DFT results

[r2SCAN] PbRh₄As₃ in #44: density = 10.40 g/cm³, energy above competing phases = 12 meV/atom, cohesive energy = 4.61 eV/atom, states at Fermi level = 0.38 per eV per atom
[r²SCAN+U] TiCl3 in P-1: density = 2.44 g/cm³, energy above competing phases = 115 meV/atom [lab value: TiCl3 (hexagonal): density 2.64 g/cm³ (298 K)]